DFT results

DFT-HSE06 gives a neutral As vacancy in CsSr2AsCl2 in P-6m2 (24-atom cell) (remark: doubtful: the k-mesh, or the interpolation on it, may be too coarse) a net spin magnetic moment per cell of 0.500 Bohr magnetons and a max. atomic spin moment ms of 0.017 Bohr magnetons.
DFT-PBEsol gives the point defect N_O (next to 1 Ga) in monoclinic GaInSc₂O₆ in Cm (1 of 18 replaced) a net spin magnetic moment per cell of 1 Bohr magnetons and a max. atomic spin moment ms of 0.551 Bohr magnetons.
DFT-PBE predicts that the neutral point defect V_Cs in rhombohedral Cs₂O in R3̄m (calculated in a cell of 36 atoms) has a net spin magnetic moment per cell of 1.003 Bohr magnetons and a max. atomic spin moment ms of 0.140 Bohr magnetons.
WC gives the neutral point defect V_Al in AlN (36-atom simulation cell, -0.5% equibiaxial strain parallel to (0001)) a net spin magnetic moment per cell of 3 Bohr magnetons and a max. atomic spin moment ms of 0.221 Bohr magnetons.
DFT (LDA) gives the point defect Bi_Te in trigonal Ga₃InTeSe₃ in P3m1 (1 of 4 replaced) (remark: doubtful) a net spin magnetic moment per cell of 0.430 Bohr magnetons and a max. atomic spin moment ms of 0.086 Bohr magnetons.
DFT (LDA) gives the point defect Bi_Nb in rhombohedral OsNbLi₂O₆ in R3̄ (1 of 4 replaced) (remark: doubtful) a net spin magnetic moment per cell of 0.396 Bohr magnetons and a max. atomic spin moment ms of 0.759 Bohr magnetons.
optB88-vdW gives a neutral Zr vacancy (site 1 of 2) in Zr3GeO8 in Cmmm (24-atom cell) a net spin magnetic moment per cell of 4 Bohr magnetons and a max. atomic spin moment ms of 0.791 Bohr magnetons.
DFT-PBE gives the point defect C_N (site 7 of 8) in monoclinic GeSi₅N₈ in Pm (C doping level: 12.5%) a net spin magnetic moment per cell of 1 Bohr magnetons and a max. atomic spin moment ms of 0.758 Bohr magnetons.
DFT-PBE predicts that the neutral point defect V_Y in rhombohedral Al₂YLaO₆ in R32 (calculated in a cell of 40 atoms) has a net spin magnetic moment per cell of 2.997 Bohr magnetons and a max. atomic spin moment ms of 0.269 Bohr magnetons.
r2SCAN+D3(BJ) predicts that the point defect N_O (site 2 of 4) in monoclinic GeSi₃O₈ in C2 (N doping level: 12.5%) has a net spin magnetic moment per cell of 1 Bohr magnetons and a max. atomic spin moment ms of 0.600 Bohr magnetons.
DFT-PBEsol gives the neutral point defect Al_As in orthorhombic Al₄P₃As in Amm2 (calculated in a cell of 32 atoms) (remark: doubtful: the moment doesn't fit the electron count, so bands are partly filled on this k-mesh) a net spin magnetic moment per cell of 1.331 Bohr magnetons and a max. atomic spin moment ms of 0.130 Bohr magnetons.
DFT-PBEsol gives the point defect Al_Si in beta-Si₃N₄ (Al doping level: 16.7%) (remark: doubtful) a net spin magnetic moment per cell of 0.319 Bohr magnetons and a max. atomic spin moment ms of 0.155 Bohr magnetons.
DFT-PBEsol gives the neutral point defect Mg_Al in rhombohedral MgGaAlO₄ in R3m (calculated in a cell of 28 atoms) a net spin magnetic moment per cell of 0.987 Bohr magnetons and a max. atomic spin moment ms of 0.103 Bohr magnetons.
mBJ predicts that vanadium substituting for Sn in tetragonal SnGeO₄ in P4̄2₁m (V doping level: 25%) has a net spin magnetic moment per cell of 1 Bohr magnetons and a max. atomic spin moment ms of 0.909 Bohr magnetons.
DFT-PBE predicts that C substituting for N (site 4 of 4) in Hf3Zr3N4O6 in Cm (12.5% C) has a net spin magnetic moment per cell of 0.999 Bohr magnetons and a max. atomic spin moment ms of 0.272 Bohr magnetons.
DFT-PBEsol gives the neutral point defect V_P in a sheet of FePS₃ (calculated in a cell of 30 atoms) a net spin magnetic moment per cell of 3 Bohr magnetons and a max. atomic spin moment ms of 0.503 Bohr magnetons.
DFT (LDA) predicts that Br substituting for S in HfSSe in P3m1 (1 in 9) (remark: doubtful) has a net spin magnetic moment per cell of 0.000 Bohr magnetons and a max. atomic spin moment ms of 0.000 Bohr magnetons.
DFT-PBE predicts that the neutral point defect V_Li in ilmenite-type TaLiO₃ in R3̄ (calculated in a cell of 40 atoms) has a net spin magnetic moment per cell of 0.999 Bohr magnetons and a max. atomic spin moment ms of 0.062 Bohr magnetons.
SCAN gives a neutral Mg-on-Ti antisite in inverse spinel Mg2TiO4 in Imma (28-atom cell) a net spin magnetic moment per cell of 2 Bohr magnetons and a max. atomic spin moment ms of 0.307 Bohr magnetons.
DFT-PBEsol predicts that the point defect Ge_P in orthorhombic SnNaP in Cmc2₁ (at a (101̄0) biaxial strain of +1% (ordered structure's axes), site fraction 1/8) (remark: doubtful) has a net spin magnetic moment per cell of 0.343 Bohr magnetons and a max. atomic spin moment ms of 0.046 Bohr magnetons.
mBJ predicts that the point defect Sb_Si in monoclinic GaNaSi₂O₆ in C2/c (Sb doping level: 25%) has a net spin magnetic moment per cell of 1 Bohr magnetons and a max. atomic spin moment ms of 0.253 Bohr magnetons.
DFT (LDA) predicts that the neutral point defect V_W (next to 3 S and 3 Se) in trigonal W₂SSeTe₂ in P3m1 (calculated in a cell of 24 atoms) has a net spin magnetic moment per cell of 0.003 Bohr magnetons and a max. atomic spin moment ms of 0.001 Bohr magnetons.
PBE+D3 gives the neutral point defect P_Ga (site 1 of 3) in trigonal GaInP₂ in P3m1 (calculated in a cell of 36 atoms) (remark: doubtful) a net spin magnetic moment per cell of 0.189 Bohr magnetons and a max. atomic spin moment ms of 0.019 Bohr magnetons.
DFT-PBE predicts that the neutral point defect Fᵢ in half-Heusler CoTiSb in F4̄3m (calculated in a cell of 24 atoms) has a net spin magnetic moment per cell of 1 Bohr magnetons and a max. atomic spin moment ms of 0.576 Bohr magnetons.